Calculated properties

## a-HfO2 with an OH site density of 6.7 sites/nm², reaction O-H* + Hf(MeCp)2Me(OMe) → O-Hf(MeCp)2(OMe)* + CH4 (Hf(MeCp)2Me(OMe) = methoxo(methyl)bis(methylcyclopentadienyl)hafnium) at a full inhibitor layer of ethanol (bound by EtOH + OH* → C2H5O* + H2O; 5.9 per nm²), less one molecule per cell,, supercell area 1.19 nm², p_gas = 10 Pa
transition-state theory on HSE06-D3(BJ)//r²SCAN+rVV10 results
remark: not checked against measurements; a spectator ligand has slipped on or left its metal; one patch of a glass that a learned potential made; with estimated vibrations
Arrhenius activation energy of the reaction from the adsorbed state (250 °C): 2.43 eV
log10 of the rate constant of the reaction from the adsorbed state in s⁻¹ (250 °C): -13.3
log10 of the reverse rate constant in s⁻¹ (250 °C): -4.3
log10 of the reaction probability per collision (250 °C): -23.2